Q: What does r2SCAN+U give for Ba2La2CoW2O12 [R-3m, No. 166]?
A: The electron effective mass m* is 2.10 m_0.

Q: What does r2SCAN+rVV10 give for C12H12Cl4N2O4 [C2/c, No. 15]?
A: The electron effective mass m* is 14.00 m_0.

Task: estimate the r2SCAN+rVV10 result for C8H16N6O6S2 [P-1, No. 2].
Answer: electron effective mass m* 6.90 m_0

Q: What does DFT (r2SCAN) give for Cu3TeS3F [R3m, No. 160]?
A: The electron effective mass m* is 0.54 m_0.

Q: What does r2SCAN+U give for Mn2Fe(PO4)3 [C2/c]?
A: The electron effective mass m* is 5.60 m_0.

Task: estimate the r2SCAN+rVV10 result for Mg4GeSe6 [Cc].
Answer: electron effective mass m* 0.28 m_0

Task: estimate the DFT (r2SCAN) result for double perovskite La2MgZrO6.
Answer: electron effective mass m* 3.60 m_0

Task: estimate the r2SCAN+rVV10 result for Dy2S2ICl [Pmm2, No. 25].
Answer: electron effective mass m* 0.73 m_0

Q: What does r2SCAN+rVV10 give for rubidium zinc chromium sulfide (Rb2ZnCrS4) [Fddd, No. 70]?
A: The electron effective mass m* is 5.80 m_0.

Q: What does DFT (r2SCAN) give for Rb3TaH8 [C2/c]?
A: The electron effective mass m* is 1.00 m_0.

Q: What does r2SCAN+rVV10 give for Mg3AsP [P21/m, No. 11]?
A: The electron effective mass m* is 0.42 m_0.

Task: estimate the r2SCAN+rVV10 result for Cs3NdDy2Te6 [C2/m].
Answer: electron effective mass m* 0.46 m_0

Q: What does DFT (r2SCAN) give for radium scandium niobium oxide (Ra2ScNbO6) [Fm-3m, No. 225]?
A: The electron effective mass m* is 0.76 m_0.

Q: What does r2SCAN+rVV10 give for rubidium calcium cadmium antimonide (Rb2CaCdSb2) [Ibam, No. 72]?
A: The electron effective mass m* is 0.71 m_0.

Q: What does r2SCAN+rVV10 give for RbHoMgBr6 [P-31c]?
A: The electron effective mass m* is 2.30 m_0.

Q: What does DFT (r2SCAN) give for NaTl2AsF6 [Fm-3m]?
A: The electron effective mass m* is 1.10 m_0.

Q: What does r2SCAN+rVV10 give for CsNiPS4 [I4/mcm, No. 140]?
A: The electron effective mass m* is 1.20 m_0.

Q: What does r2SCAN+rVV10 give for As2Te2S [P-1, No. 2]?
A: The electron effective mass m* is 0.31 m_0.

Task: estimate the r2SCAN+rVV10 result for sodium strontium antimonide (NaSrSb) [P-62m, No. 189].
Answer: electron effective mass m* 0.29 m_0

Task: estimate the r2SCAN+U result for calcium molybdenum fluoride (CaMoF6) [C2/m, No. 12].
Answer: electron effective mass m* 6.10 m_0

Q: What does r2SCAN+U give for lithium scandium vanadium oxide (Li3Sc2VO6) [P-1, No. 2]?
A: The electron effective mass m* is 3.10 m_0.

Task: estimate the r2SCAN+rVV10 result for K2SiS4 [C2/m, No. 12].
Answer: electron effective mass m* 1.40 m_0

Q: What does DFT (r2SCAN) give for strontium lead fluoride (Sr2PbF6) [Immm, No. 71]?
A: The electron effective mass m* is 0.92 m_0.

Task: estimate the DFT (r2SCAN) result for Li2GeSiS4 [Pmn21, No. 31].
Answer: electron effective mass m* 0.50 m_0

Task: estimate the DFT (r2SCAN) result for sodium rhodium vanadium selenide (Na3Rh2VSe6) [C2/m, No. 12].
Answer: electron effective mass m* 2.60 m_0

Task: estimate the DFT (r2SCAN) result for SrTi(AsO4)2 [P-3, No. 147].
Answer: electron effective mass m* 3.10 m_0

Task: estimate the DFT (r2SCAN) result for Tl2CrTi2S6 [P-1].
Answer: electron effective mass m* 1.70 m_0

Q: What does DFT (r2SCAN) give for anatase-type SnO2?
A: The electron effective mass m* is 0.25 m_0.
Measurements on SnO2 (P42/mnm) find an electron mass of 0.3 m_e (density-of-states).

Q: What does DFT (r2SCAN) give for NaBiPd2F8 [I422]?
A: The electron effective mass m* is 1.60 m_0.

Task: estimate the DFT (r2SCAN) result for cadmium zinc oxide (CdZnO2) [Cm, No. 8].
Answer: electron effective mass m* 0.12 m_0

Task: estimate the r2SCAN+U result for CoAuO2 [R-3m].
Answer: electron effective mass m* 0.79 m_0

Q: What does r2SCAN+rVV10 give for (C6H10N2)(ClO4)2 [P-1, No. 2]?
A: The electron effective mass m* is 4.60 m_0.